TiNiSb (space group F-43m) by r2SCAN => shear modulus 66 GPa, Young's modulus 169 GPa
Al2TeSe4 (space group I4/m) by HSE06 => calculated least direct gap 2.58 eV, calculated band gap with spin-orbit coupling 2.09 eV